Calculated properties

With r²SCAN+rVV10, we obtain for the (001) surface of SrHfS4 [P21] a surface energy of 0.64 J/m2. Calculations on the (0001) surface of AsF5 [R32] with r²SCAN+rVV10 yield a surface energy of 0.09 J/m2. With r2SCAN, we obtain for the (1 0 1) Ti$_5$Mg$_5$La$_6$O$_{24}$ surface [P$\bar{1}$] a surface energy of 1.22 J/m2. Calculations on the (1 1 0) CoMgCa$_4$ surface [F$\bar{4}$3m] (no spin) with PBEsol yield a surface energy of 0.67 J/m2. Calculations on the (1 1 0) VGaO$_4$ surface [I$\bar{4}$] with r2SCAN (remark: may be polar) yield a surface energy of 0.86 J/m2. Calculations on the (1 1 0) CdHgSi$_2$P$_4$ surface [I$\bar{4}$] with r²SCAN+rVV10 yield a surface energy of 0.91 J/m2. Calculations on the (1 1 1) SnCd$_2$Sc surface [P4/mmm] with r²SCAN+rVV10 yield a surface energy of 1.05 J/m2. Calculations on the (201) surface of C9S [C2/m] with r²SCAN+rVV10 yield a surface energy of 0.24 J/m2. With r2SCAN, we obtain for the (1 1 0) quasi-skutterudite Sn$_{13}$Rh$_4$Ca$_3$ surface a surface energy of 0.82 J/m2. With r2SCAN, we obtain for the (0 1 0) TaCuCa$_2$O$_6$ surface [P2$_1$/c] a surface energy of 1.30 J/m2. Calculations on the (2 1 0) MoSi surface [P2$_1$3] with r2SCAN yield a surface energy of 2.35 J/m2. Calculations on the (0 1 0) Ir$_4$As$_3$ surface [Pnma] with r2SCAN yield a surface energy of 1.19 J/m2. With r2SCAN, we obtain for the (3 3 1) SnCu$_4$Mn surface [F$\bar{4}$3m] a surface energy of 1.47 J/m2. With r2SCAN, we obtain for the (1 1 2) RuScCaSrO$_6$ surface [P2$_1$] a surface energy of 1.42 J/m2. Calculations on the (1 1 0) η-Cr$_3$Nb$_3$C surface (no spin) with r2SCAN yield a surface energy of 3.08 J/m2. With r²SCAN+rVV10, we obtain for the (0 0 1) Mo$_2$AgAsS$_3$ surface [Pm] (remark: may be polar) a surface energy of 0.72 J/m2. Calculations on the (1 0 $\bar{1}$) Sc$_5$YN$_6$ surface [C2/m] with r2SCAN yield a surface energy of 1.27 J/m2. Calculations on the (2 1 1) Ru$_8$Ni$_8$Sc$_6$Si$_7$ surface [Fm$\bar{3}$m] (no spin) with r2SCAN yield a surface energy of 2.29 J/m2. Calculations on the (107) surface of La2MgMn2P2N2 [I4/mmm] with r2SCAN yield a surface energy of 1.08 J/m2. With r2SCAN, we obtain for the (100) surface of FePd6Au [C2/m] a surface energy of 1.66 J/m2. Calculations on the (331) surface of CdGa6GeAs8 [F-43m] with r2SCAN yield a surface energy of 0.74 J/m2. Calculations on the (1 1 1) FeMnB$_2$ surface [Amm2] with r2SCAN yield a surface energy of 2.30 J/m2. With r2SCAN, we obtain for the (0 0 1) Re$_3$OsCu$_2$S$_8$ surface [I$\bar{4}$2m] a surface energy of 0.60 J/m2. Calculations on the (010) surface of NbSi [Cmcm] with r2SCAN yield a surface energy of 1.74 J/m2.